Computed values

We ran vdW-DF2 on body-centered cubic Sr and found that its electronic density of states near the Fermi level (within about 0.2 eV) is 0.813 states/eV per atom, its average Fermi velocity is 3.639 10⁵ m/s, its Voigt–Reuss–Hill shear modulus is 11.81 GPa, its aggregate Young's modulus Y (VRH) is 28.84 GPa, its elastic stiffness coefficient c11 is 26.07 GPa and its elastic stiffness coefficient c12 is 12.77 GPa. In the lab, Sr (Fm-3m) shows a Young's modulus of 15.7 GPa. In the lab, Sr (α (A1), Fm-3m) shows a shear modulus of 6.03 GPa (298 K).
When NbIr (space group P4/mmm) (+1% uniaxial strain along [001]) is calculated with MN12-L, the electronic density of states near the Fermi level (within about 0.2 eV) is 0.792 states/eV per atom and the average Fermi velocity is 6.489 10⁵ m/s.
We ran r2SCAN+rVV10 on CrB-type BV (-3% uniaxial strain along [010]) and found that its electronic density of states near the Fermi level (within about 0.2 eV) is 0.275 states/eV per atom and its average Fermi velocity is 3.947 10⁵ m/s.
We ran LAK on Ga2GeP4Sn (space group Fmm2, No. 42) (on the lattice of SnIn2GeP4) and found that its electronic density of states near the Fermi level (within about 0.2 eV) is 0.265 states/eV per atom.
We ran HSE06 on Hf5ZrC2P2 (space group Amm2) (+1.5% biaxial strain in the (100) plane) and found that its electronic density of states near the Fermi level (within about 0.2 eV) is 0.306 states/eV per atom, its strain-induced change in total energy is 7.425 meV per atom and its average in-plane normal stress (+ tensile, − compressive) is 4.822 GPa.
We ran r2SCAN on VMo5 (space group Cmmm) and found that its electronic density of states near the Fermi level (within about 0.2 eV) is 0.501 states/eV per atom, its Voigt–Reuss–Hill shear modulus is 118.2 GPa, its aggregate Young's modulus Y (VRH) is 308.1 GPa, its Poisson's ratio from the Hill-averaged bulk and shear moduli is 0.304, its speed of sound (longitudinal, polycrystalline) is 6.590 km s⁻¹ and its shear sound speed (polycrystalline) is 3.499 km s⁻¹.
When Ir3Si4 (space group C2/m, No. 12) is calculated with r2SCAN, the electronic density of states near the Fermi level (within about 0.2 eV) is 0.359 states/eV per atom.
When As2La2O2TiZn (space group P-4m2, No. 115) (-0.75% uniaxial strain along [100]) is calculated with PBEsol, the electronic density of states near the Fermi level (within about 0.2 eV) is 0.531 states/eV per atom, the strain-induced change in total energy is 0.406 meV per atom and the σ_uniaxial (tensile > 0) is -0.989 GPa.
When Al3U (space group Pm-3m, No. 221) (+2.25% uniaxial strain along [001], other dimensions held) is calculated with PBEsol (remark: not the ground state), the electronic density of states near the Fermi level (within about 0.2 eV) is 1.458 states/eV per atom, the spin polarisation near the Fermi level is 51.66 %, the max. atomic spin moment ms is 1.792 Bohr magnetons, the strain-induced change in total energy is 5.078 meV per atom and the σ_uniaxial (tensile > 0) is 3.696 GPa.
When Al3CoCu2HfLiSc (space group Pm, No. 6) is calculated with r2SCAN, the electronic density of states near the Fermi level (within about 0.2 eV) is 0.528 states/eV per atom, the Voigt–Reuss–Hill shear modulus is 47.71 GPa, the aggregate Young's modulus Y (VRH) is 124.1 GPa, the Poisson's ratio from the Hill-averaged bulk and shear moduli is 0.300, the speed of sound (longitudinal, polycrystalline) is 5.261 km s⁻¹ and the shear sound speed (polycrystalline) is 2.810 km s⁻¹.
We ran HSE12s on CuO3Y (space group R-3c, No. 167) and found that its electronic density of states near the Fermi level (within about 0.2 eV) is 0.159 states/eV per atom.
We ran r2SCAN on In6PtRh2 (space group P-3m1, No. 164) and found that its electronic density of states near the Fermi level (within about 0.2 eV) is 0.482 states/eV per atom.
When AgCo4 (space group I4/m) (+3% biaxial strain in the (001) plane) is calculated with PBEsol, the electronic density of states near the Fermi level (within about 0.2 eV) is 1.011 states/eV per atom, the spin polarisation near the Fermi level is -69.73 %, the max. atomic spin moment ms is 1.659 Bohr magnetons, the MCA energy (positive for easy-axis anisotropy) is 0.015 meV per atom, the magnetocrystalline anisotropy energy density (positive for an easy axis) is 0.199 MJ/m³ and the mL (most magnetic element) is 0.083 Bohr magnetons.
We ran r2SCAN on Ga3Pt4Y2Zn (space group P-4m2, No. 115) and found that its electronic density of states near the Fermi level (within about 0.2 eV) is 0.409 states/eV per atom.
When MoRu2Ti3 (space group P4/mmm, No. 123) is calculated with HSE06, the electronic density of states near the Fermi level (within about 0.2 eV) is 0.475 states/eV per atom.
When Ge2MoTe4 (space group C2/m, No. 12) is calculated with LDA (remark: doubtful: it relaxed to a cell whose proportions differ from the given one's by over 8%), the electronic density of states near the Fermi level (within about 0.2 eV) is 0.534 states/eV per atom.
We ran LDA on CuGe2Zr (space group P4/nmm, No. 129) and found that its electronic density of states near the Fermi level (within about 0.2 eV) is 0.413 states/eV per atom.
When AlAu4Zn2 (space group I4/mmm, No. 139) is calculated with LDA, the electronic density of states near the Fermi level (within about 0.2 eV) is 0.293 states/eV per atom.
We ran PBEsol on Ru4Sc3V (space group R-3m, No. 166) (+0.75% biaxial strain in the (0001) plane) and found that its electronic density of states near the Fermi level (within about 0.2 eV) is 0.577 states/eV per atom, its strain-induced change in total energy is 1.282 meV per atom and its average in-plane normal stress (+ tensile, − compressive) is 2.017 GPa.
When Ag2Cu3Ru4 (space group Imm2, No. 44) (at 2 GPa) is calculated with r2SCAN, the electronic density of states near the Fermi level (within about 0.2 eV) is 0.895 states/eV per atom.
When CoNi4 (space group I4/m, No. 87) is calculated with r2SCAN, the electronic density of states near the Fermi level (within about 0.2 eV) is 1.148 states/eV per atom, the spin polarisation near the Fermi level is -75.41 % and the max. atomic spin moment ms is 1.998 Bohr magnetons.
We ran PBEsol on BaSb2Tl4 (space group C2/m, No. 12) and found that its electronic density of states near the Fermi level (within about 0.2 eV) is 0.410 states/eV per atom.
When BiO6Ru2 (space group P-31m, No. 162) (+3% biaxial strain in the (0001) plane, other dimensions held) is calculated with LDA (remark: doubtful: the average over energy may be far from the value at the Fermi level itself, and can even change the other way), the electronic density of states near the Fermi level (within about 0.2 eV) is 0.778 states/eV per atom.
We ran r2SCAN on Ta3Ni4 (space group I4/mmm) (+1% uniaxial strain along [100]) and found that its electronic density of states near the Fermi level (within about 0.2 eV) is 0.468 states/eV per atom, its strain-induced change in total energy is 0.639 meV per atom and its σ_uniaxial (tensile > 0) is 1.467 GPa.